Calculations on the (11-20) surface of RbBrF6 [R-3m] (11.7 Å film) with TASK yield an ionization energy of 8.24 eV.
With DFT-PBEsol, we obtain for a (110) thin film of ZnEr (about 7 Å thick, with Y for the outermost Er) a mean distance to the nearest neighbour of 2.987 Å, a height between the outermost atoms of 4.865 Å and a distance from a replaced site to the nearest atom of the rest of the film of 2.998 Å.